Calculated properties

compound	space group	theory	remark	magnetization M [μB/atom]	measured
MoCuGe24Si32P6	P1	r²SCAN	-	0.00	-
TbNi4B	P6/mmm	r²SCAN	4f moments left out	0.00	saturation moment per atom 0.983 μB
potassium trifluoromethanolate	P21/c	r2SCAN+rVV10	-	0.00	-
Ti6Al7	R-3m	r²SCAN	the magnetic order is undecided	0.00	-